Simulation summary

| crystal | symmetry | method | result |
|---|---|---|---|
| VNiCuZn | P4mm | DFT-r2SCAN | ratio of absorption cross-section to particle volume for a small sphere suspended in water at wavelengths of 400 to 700 nm 13 μm²/μm³; ratio of absorption cross-section to particle volume for a small sphere suspended in water at wavelengths of 700 to 1350 nm 4.7 μm²/μm³ |
| Ba2RuIrGe2 | P-4m2 | r2SCAN+rVV10 | plasma frequency ωp 2.66 eV; RMS Fermi velocity 3.56 ×10⁵ m/s; ρ·λ 25.3 ×10⁻¹⁶ Ω m²; smallest intraband plasma frequency 2.52 eV; plasma frequency along the direction where it is highest 2.73 eV; best-axis ρλ 24.4 ×10⁻¹⁶ Ω m² |
| Be2Te7Cl6 | Pnnm | r2SCAN+rVV10 | average electron effective mass 1.60 m0 |
| ZrIr2Si2 | I4/mmm | DFT-r2SCAN | average partial charge on zirconium by Bader partitioning 1.76 e; average partial charge on iridium by Bader partitioning -1.69 e; average partial charge on silicon by Bader partitioning 0.81 e |
| scheelite VTmO4 | - | DFT-r2SCAN | average electron effective mass 2.80 m0 |
| BiVS2 | P-1 | DFT-r2SCAN | S 3p-band center vs. EF (occupied states) -3.57 eV |
| AgKCl4 | C2/c | DFT-HSE06 | theoretical minimum direct energy gap 2.16 eV; theoretical band gap with SOC 2.09 eV |
| GaInBa | P-6m2 | DFT-r2SCAN | average partial charge on barium by Bader partitioning 1.26 e; average partial charge on indium by Bader partitioning -0.58 e; average partial charge on gallium by Bader partitioning -0.68 e |
| TiAl2CaO6 | C2/c | DFT-r2SCAN | ρ 3.17 g cm⁻³ |
| Zn5Rh6P | Immm | DFT-r2SCAN | DOS(EF) 0.29 per eV per atom |
| Ag2Al2Te3Se | C2 | r2SCAN + SOC | energy separation between the VBM and the split-off band 0.54 eV; VB spin splitting 16 meV; VB spin-splitting coefficient α 0.38 eV Å; conduction-band spin splitting 0.00 meV; spin-splitting coefficient αCB 0.14 eV Å |
| AgBi2SnSe4 | P2/m | r2SCAN+rVV10 | CIE 1976 lightness 81; CIELAB red-green coordinate a* -1; b* coordinate in CIELAB colour space -3; C*ab 3 |